Calculated properties

According to ωB97X-D3(BJ), the formation of Pt(CH2)(CH3)(CO)2 and H2O from Pt(CH3)2(CO)2 and OH via gas-phase abstraction has a q_Pt (Hirshfeld, product 1) of 0.25 e, a r_O–H (new bond in product 2) of 0.96 Å, an O–H Mayer bond order in the second product (new bond) of 1.00 and a Hirshfeld charge of the oxygen atom in the second product of -0.33 e.